V4Au2C3 in P-3m1, (0001) surface by DFT-r2SCAN (remark: on (0001), next to Au) → r2SCAN H2O(g) dissociative chemisorption barrier 1.75 eV, r2SCAN E_act for H2O_ads dissociation 1.99 eV, transition-state energy ETS for dissociative adsorption of H2O (r²SCAN) 1.75 eV, H2O dissociated-state energy with the fragments next to each other (r2SCAN meta-GGA) 1.50 eV